Calculated properties

Calculations on a neutral Li antisite on the Ta site (Li_{Ta}) in ordered LiTa0.5Nb0.5O3 [R3, #146] (40-atom simulation cell) with GGA-PBEsol yield a mean outward shift of the defect site's first shell of neighbours of 0.078 Å and a largest shift of a host atom of 0.241 Å.
Calculations on a neutral O monovacancy (V_{O}) (next to 1 Ge and 2 Sn) in ordered Sn0.5Ge0.5O2 [P2/c, #13] (24-atom simulation cell) with r²SCAN yield a mean outward shift of the defect site's first shell of neighbours of -0.038 Å and a largest shift of a host atom of 0.231 Å.
With GGA-PBEsol, we obtain for a neutral Cl monovacancy (V_{Cl}) (4-fold site) in Y2PCl3 [P4/mmm, #123] (24-atom simulation cell) a mean outward shift of the defect site's first shell of neighbours of 0.023 Å and a largest shift of a host atom of 0.078 Å.
With GGA-PBE, we obtain for a neutral Si antisite on the Ge site (Si_{Ge}) in ordered Ge1.5Si1.5N4 [R-3m, #166] (28-atom simulation cell) a mean outward shift of the defect site's first shell of neighbours of -0.065 Å and a largest shift of a host atom of 0.069 Å.
Calculations on a neutral Sb-on-In antisite in GaInSb2 [P3m1] (36-atom cell) with GGA-PBE yield a mean outward shift of the defect site's first shell of neighbours of 0.114 Å and a largest shift of a host atom of 0.166 Å.
With PBE+D3(BJ), we obtain for a neutral Te-on-Nb antisite in TaNbS2Te2 [P-6m2] (24-atom cell) a mean outward shift of the defect site's first shell of neighbours of 0.174 Å and a largest shift of a host atom of 0.211 Å.
With GGA-PBEsol, we obtain for a neutral Co antisite on the Ag site (Co_{Ag}) in AgCoO2 (silver cobalt oxide) [R-3m, #166] (28-atom simulation cell) a mean outward shift of the defect site's first shell of neighbours of -0.233 Å and a largest shift of a host atom of 0.233 Å.
Calculations on a neutral O vacancy (site 3 of 3) in Sr2TiO4 [Immm] (under -0.75% of biaxial strain in the (100) plane, 35-atom cell) with GGA-PBEsol yield a mean outward shift of the defect site's first shell of neighbours of 0.063 Å and a largest shift of a host atom of 0.142 Å.